formula & symmetry & functional & volume [Å³/atom] \\
\hline
trigonal AgCuAlF$_{6}$ & P-31c & r2SCAN & 13 \\